Computed values

HSE06 gives a film of InGaP₂(112) [zincblende (110)] on MgGeAs₂(110) (remark: not checked against measurements) a valence offset (film less substrate) of -0.06 eV and a conduction offset (film less substrate) of 0.21 eV.
r2SCAN+rVV10 with HSE06 band edges predicts that P63/mmc GaS(0001) on R3m MoS2(0001) has a valence offset (film less substrate) of -0.43 eV and a conduction offset (film less substrate) of 0.44 eV.
r2SCAN+rVV10 with HSE06 band edges predicts that P4/nmm LaSF(001) on F-43m AlAs(100) has a valence offset (film less substrate) of -2.26 eV and a conduction offset (film less substrate) of -1.89 eV.
r2SCAN+rVV10 with HSE06 band edges predicts that a film of BAs(110) on SiGe(110) has a valence offset (film less substrate) of 0.25 eV and a conduction offset (film less substrate) of 0.99 eV.
r2SCAN+rVV10 with HSE06 band edges gives a film of cubic CdS(110) on HfS₃(001) a valence offset (film less substrate) of 0.17 eV and a conduction offset (film less substrate) of 0.34 eV.
r2SCAN+rVV10 with HSE06 band edges predicts that a film of InGaSb₂(100) [zincblende (110)] on K₂S(111) has a valence offset (film less substrate) of 0.34 eV and a conduction offset (film less substrate) of -2.90 eV.
r2SCAN+rVV10 with HSE06 band edges gives a film of LaSeF(10-10) on ZnSe(110) a valence offset (film less substrate) of 0.09 eV and a conduction offset (film less substrate) of 0.20 eV.
r2SCAN+rVV10 with HSE06 band edges gives F-43m ZnS(110) on P-4m2 Ga2AsP(100) [zincblende (110)] (remark: not checked against measurements) a valence offset (film less substrate) of -1.37 eV and a conduction offset (film less substrate) of 0.27 eV.
r2SCAN+rVV10 with HSE06 band edges gives a film of Sr₂ZnN₂(001) on SrNb₆O₁₆(010) a valence offset (film less substrate) of 2.40 eV and a conduction offset (film less substrate) of 0.88 eV.
r2SCAN+rVV10 with HSE06 band edges predicts that a film of BaGeF₆(01-12) on Sr₂SnS₄(010) has a valence offset (film less substrate) of -4.80 eV and a conduction offset (film less substrate) of 0.17 eV.
r2SCAN+rVV10 with HSE06 band edges predicts that a film of Ba₃W₂O₉(11-23) on K₂Se(110) has a valence offset (film less substrate) of -2.27 eV and a conduction offset (film less substrate) of -0.30 eV.
r2SCAN+rVV10 with HSE06 band edges predicts that Imma Zn2SnO4(001) [spinel (100)] on I-42m Cu2CdSiTe4(001) has a valence offset (film less substrate) of -1.96 eV and a conduction offset (film less substrate) of -0.28 eV.
r2SCAN+rVV10 with dielectric-dependent hybrid r2SCAN band edges gives Fm-3m MgO(100) on P42/mnm TiO2(100) (remark: this method missed its lab check) a valence offset (film less substrate) of -1.66 eV and a conduction offset (film less substrate) of 3.70 eV.
r2SCAN+rVV10 with HSE06 band edges gives a film of ScAuSn(110) on BaF₂(110) a valence offset (film less substrate) of 6.09 eV and a conduction offset (film less substrate) of -2.59 eV.
r2SCAN+rVV10 with HSE06 band edges predicts that a film of Sr₂Sn(100) on Ta₂O₅(100) has a valence offset (film less substrate) of 4.56 eV and a conduction offset (film less substrate) of 0.40 eV.
r2SCAN+rVV10 with HSE06 band edges predicts that a film of CuRhO₂(01-12) on PbZrO₃(001) has a valence offset (film less substrate) of 0.91 eV and a conduction offset (film less substrate) of -0.33 eV.
r2SCAN+rVV10 with HSE06 band edges predicts that a film of Bi₄Si₃O₁₂(100) on BeO(11-20) has a valence offset (film less substrate) of 0.38 eV.
r2SCAN+rVV10 with HSE06 band edges predicts that Imma SiB3(010) on Imma Zn2SnO4(100) [spinel (110)] has a valence offset (film less substrate) of 1.65 eV and a conduction offset (film less substrate) of 1.02 eV.
HSE06 predicts that a film of Si(100) on MgSiAs₂(001), fit 3 (remark: this method missed its lab check) has a valence offset (film less substrate) of 0.54 eV and a conduction offset (film less substrate) of -0.09 eV.
r2SCAN+rVV10 with HSE06 band edges predicts that R-3m Ba3P2O8(0001) on R-3m Ba3V2O8(0001) has a valence offset (film less substrate) of 0.00 eV and a conduction offset (film less substrate) of 1.72 eV.
r2SCAN+rVV10 with HSE06 band edges gives a film of Rb₂Se₃(010) on NaInS₂(10-14) a valence offset (film less substrate) of 1.28 eV and a conduction offset (film less substrate) of 0.02 eV.
HSE06 gives a film of AlInAs₂(001) [zincblende (100)] on cubic CuI(100), fit 2 (remark: not checked against measurements) a valence offset (film less substrate) of 0.44 eV and a conduction offset (film less substrate) of -0.69 eV.
HSE06 gives a film of Ga₂AsP(112) [zincblende (110)] on AlGaAs₂(112) [zincblende (110)], fit 3 (remark: not checked against measurements) a valence offset (film less substrate) of 0.04 eV and a conduction offset (film less substrate) of 0.04 eV.
r2SCAN+rVV10 with HSE06 band edges predicts that a film of SrMg₂Bi₂(0001) on SrHfO₃(010) has a valence offset (film less substrate) of 4.56 eV and a conduction offset (film less substrate) of -0.62 eV.
HSE06 gives a film of cubic CdS(100) on MgGeP₂(001) (remark: not checked against measurements) a valence offset (film less substrate) of -0.54 eV and a conduction offset (film less substrate) of -0.51 eV.
HSE06 gives a film of MgSiAs₂(110) on ZnGeAs₂(110) (remark: not checked against measurements) a valence offset (film less substrate) of -0.57 eV and a conduction offset (film less substrate) of 0.14 eV.
r2SCAN+rVV10 with HSE06 band edges predicts that a film of Ca₄As₂O(001) on GaP(110) has a valence offset (film less substrate) of 0.19 eV and a conduction offset (film less substrate) of -0.17 eV.
r2SCAN+rVV10 with HSE06 band edges gives a film of ZnSnP₂(110) on orthorhombic perovskite BaTiO₃(010) a valence offset (film less substrate) of 3.20 eV and a conduction offset (film less substrate) of 1.41 eV.
r2SCAN+rVV10 with HSE06 band edges predicts that a film of SrN₆(001) on MgO(100) has a valence offset (film less substrate) of -0.49 eV and a conduction offset (film less substrate) of -2.27 eV.
r2SCAN+rVV10 with HSE06 band edges gives a film of cubic CdSe(110) on ScVO₄(100) a valence offset (film less substrate) of 2.57 eV and a conduction offset (film less substrate) of -0.18 eV.
r2SCAN+rVV10 with HSE06 band edges predicts that a film of CdSnAs₂(100) on PdSe₂(001) has a valence offset (film less substrate) of -0.01 eV.
r2SCAN+rVV10 with HSE06 band edges gives a film of CeO₂(111) on hexagonal BN(0001) a valence offset (film less substrate) of -1.34 eV and a conduction offset (film less substrate) of -3.38 eV.